Calculated properties

DFT (r2SCAN) predicts that TlNbO4 (space group P2/c, No. 13) has a bulk modulus of 150 GPa. DFT (r2SCAN) gives Ti4C2ON (space group R-3m, No. 166) a bulk modulus of 257 GPa. r2SCAN+rVV10 predicts that Li3MgAl2 (space group P2_1/m, No. 11) has a bulk modulus of 36 GPa. DFT (r2SCAN) gives Ca5Sn3O (space group I4/mcm, No. 140) a bulk modulus of 37 GPa. r2SCAN+rVV10 predicts that BiCuS2 (space group Pnma) has a bulk modulus of 61 GPa. DFT (r2SCAN) gives SrMg2O3 (space group Immm, No. 71) a bulk modulus of 123 GPa. r2SCAN+rVV10 gives Ca2MgZn3 (space group R-3m) a bulk modulus of 47 GPa. r2SCAN+rVV10 predicts that ScAsS (space group Pnma, No. 62) has a bulk modulus of 99 GPa. DFT (r2SCAN) predicts that Sc2O2(SeO3) (space group P2_1/c, No. 14) has a bulk modulus of 94 GPa. DFT (r2SCAN) predicts that ordered Hf0.9375Zr0.0625O2 (space group P1, No. 1) has a bulk modulus of 205 GPa. DFT (r2SCAN) predicts that Mg7Ag2 (space group P-3m1, No. 164) has a bulk modulus of 49 GPa. r2SCAN+rVV10 predicts that Fe2(C2H10N2)(SO4)2F2·2H2O (space group P-1, No. 2) has a bulk modulus of 40 GPa. DFT (PBEsol) predicts that Ca2Cu2Zn15 (space group R-3m) has a bulk modulus of 85 GPa. DFT (r2SCAN) gives DyMo6Se8 (space group R-3) a bulk modulus of 81 GPa. DFT (r2SCAN) gives DyCuSn (space group P6_3mc, No. 186) a bulk modulus of 86 GPa. DFT (r2SCAN) gives PtSnS (space group P2_13, No. 198) a bulk modulus of 124 GPa.